## ordered Ge$_{0.5}$Sn$_{0.5}$O$_2$ [Pmmm]
r²SCAN results
remark: doubtful: it includes the strain energy of another functional's geometry
formation energy: -1.79 eV per atom

## NaAgN$_2$O$_4$ [Cm]
SevenNet-l3i5 (machine-learned potential) results
formation energy: -0.54 eV per atom

## WCrO$_6$ [Imma]
PBEsol results
formation energy: -1.79 eV per atom

## LiMgOs$_2$O$_6$ [R32]
PBE results
formation energy: -1.41 eV per atom